{"formula": "amorphous oxide of In and Zn in the atomic ratio 5:1", "case": "O atom (bonded to 3 In at 2.12 to 2.22 Å), defect-free, melt-quenched sample 6", "xc": "HSE06 on r2SCAN geometries", "remark": "such values missed their lab check; a learned potential made the glass", "¹⁷O QCC (C_Q) [MHz]": -2.00}
{"formula": "uncoated GaN(10-10) substrate", "case": "ordered monolayer of the thiol C7H8S (R-SH → RS* + H*, R = benzyl, H* on a surface anion), coverage 3.04 molecules nm⁻², 1 per surface cell", "xc": "BEEF-vdW on rev-vdW-DF2 geometries", "remark": "not checked against measurements", "SAM formation energy per molecule vs the unfunctionalized surface and gas-phase precursor (negative if exothermic) [eV]": -2.74}
{"formula": "Ni(dmap) adsorbed on Al/Ni-terminated NiAl(110) precovered with 5.3 Al(CH3) per nm²", "case": "0.94 nm² cell, dmap: 1-dimethylamino-2-propoxide", "xc": "rev-vdW-DF2", "remark": "this method missed its lab check on clean surfaces", "ΔE_form, energy zero set by solid Ni and CH4, H2O, NH3 and H2 gases [eV]": 4.03, "coverage-induced change in adsorption energy from the clean surface (positive if weaker) [eV]": 0.59}
{"formula": "a-MgSiO3", "case": "one Ar atom, lowest-energy solute site in one amorphous cell, centred 2.27 Å from the nearest atom of the solute-free host, minimum solute–host separation r(Ar–O) = 2.66 Å", "xc": "r2SCAN+rVV10", "remark": "not checked against measurements; a learned potential made the glass", "E(host + dissolved gas) − E(host) − E(free gas) [eV]": 0.69, "ZPE correction to E_sol [eV]": 0.03}